Calculated properties

| crystal | space group | system | method | remark | result |
|---|---|---|---|---|---|
| Ru$_{5}$Pt | P$\bar{6}$2m | - | HSE06 hybrid DFT | - | DOS near E$_{F}$ (about ±0.2 eV) 0.526 states/eV per atom; modulus of rigidity (Hill average) 195.2 GPa; Hill Young's modulus E$_{H}$ 494.7 GPa; elastic constant C$_{11}$ 642.5 GPa; elastic constant C$_{12}$ 208.9 GPa; elastic constant C$_{13}$ 189.7 GPa |
| full-Heusler LiPd$_{2}$Si | - | - | r2SCAN meta-GGA | - | average volume per atom 13 A^3/atom |
| MgAs$_{2}$ | I4$_{1}$22 | at a pressure of 3 GPa | mBEEF | - | average volume per atom 23 A^3/atom |
| Zr4AsP3Te2Se2 | P1 | - | HSE06 hybrid DFT | - | average volume per atom 20 A^3/atom |
| Rb$_{2}$Ag$_{2}$SeTe | P$\bar{6}$m2 | - | DFT (PBEsol) | - | lowest zone-center optical phonon frequency (negative if imaginary) 38.04 1/cm |
| K5LiO2Po | P4/mmm | - | DFT (PBEsol) | - | E$_{f}$ -1.1 eV per atom |
| YBiSe$_{2}$F$_{2}$ | Pm | - | HSE06+D3(BJ) | - | average volume per atom 20 A^3/atom |
| TiSn2Se6 | C2/m | -2.4% uniaxial strain along [010] | r2SCAN+D3(BJ) | - | DOS near E$_{F}$ (about ±0.2 eV) 0.151 states/eV per atom; E(ε) − E(0) 5.031 meV atom⁻¹; stress along the uniaxial loading direction (positive for tension) -2.487 GPa |
| Ti$_{3}$MoC$_{4}$ | R$\bar{3}$m | - | DFT (PBEsol) | - | B$_{0}$ 292 GPa |
| NbZrSnSe$_{6}$ | R3 | - | DFT (PBEsol) | doubtful: it includes the strain energy of another functional's geometry | E$_{f}$ -0.8 eV per atom |
| Rb$_{3}$CrO$_{3}$F$_{3}$ | R3 | in the unit cell of Rb$_{3}$MoO$_{3}$F$_{3}$ | r2SCAN meta-GGA | - | lowest zone-center optical phonon frequency (negative if imaginary) 61.72 1/cm |
| Rb$_{2}$PtO$_{2}$ | Immm | - | optB86b-vdW | - | average electron effective mass 1.70 m0 |
| TiPtSi | P$\bar{6}$2m | - | vdW-DF-cx | - | theoretical bandgap energy 0.0 eV |
| Mg2HfZr3In6 | I4mm | - | DFT (PBEsol) | - | DOS near E$_{F}$ (about ±0.4 eV) 0.558 states/eV per atom |
| Cs$_{2}$Cd$_{2}$SnTe$_{4}$ | C2/m | - | PET-OMAD-S (machine-learned potential) | - | average volume per atom 37 A^3/atom |
| Zn$_{3}$InAlSeS$_{5}$ | R3 | - | optB88-vdW | - | E$_{f}$ -1.0 eV per atom |
| Zr$_{2}$CrFe$_{3}$ | R$\bar{3}$m | - | HSE06 hybrid DFT | not the ground state; doubtful | E$_{f}$ 0.0 eV per atom |
| W$_{2}$MoSnC$_{4}$ | P3m1 | - | HSE06 hybrid DFT | - | B$_{0}$ 204 GPa |
| Ga4AlP4Sb | Imm2 | -1% biaxial strain in the (001) plane | MACE-MPA-0 (machine-learned potential) | - | lowest zone-center optical phonon frequency (negative if imaginary) 66.23 1/cm |
| BeZnGe2P2As2 | P1 | - | HSE06 hybrid DFT | - | average volume per atom 20 A^3/atom |
| MgSr2Zn | Fm-3m | - | DFT (PBEsol) | - | average volume per atom 31 A^3/atom |
| InSn | P$\bar{6}$m2 | - | PBEsol+D3(BJ) | - | DOS near E$_{F}$ (about ±0.2 eV) 0.511 states/eV per atom; mean Fermi speed 12.81 10⁵ m/s |
| YScSbAsO$_{8}$ | I$\bar{4}$m2 | - | DFT (PBEsol) | - | static k value 20 |
| CrTaAs2 | P-3m1 | - | r2SCAN meta-GGA | - | ρ 9.141 g/cm³; ⟨d$_{NN}$⟩ 2.571 Å; cell length a 3.615 Å; lattice parameter c 6.146 Å; mean bond length between the Ta site and its 8 nearest neighbours 2.744 Å |